Simulation summary

Calculations on CaCuSbTe3 in P21/m with HSE06 hybrid DFT yield a mean distance from the Ca site to its 10 nearest neighbours of 3.374 Å.